Task: estimate the r²SCAN result for the (010) surface plane of BaSr2RhO5 (space group Immm, #71) (11.9 Å thick layer).
Answer: net magnetization 0.11 μ_B/atom

Task: estimate the PBEsol+SOC result for Hf3Zr2MnGaSb2 (space group Amm2, #38).
Answer: net magnetization 0.36 μ_B/atom

Q: What does PBEsol+SOC give for the (0001) surface plane of Pd3Ni (space group P63/mmc, #194) (4.4 Å thick layer)?
A: The net magnetization is 0.50 μ_B/atom.

Task: estimate the PBEsol+SOC result for Cs2UBr6 (space group Fm-3m, #225).
Answer: net magnetization 0.18 μ_B/atom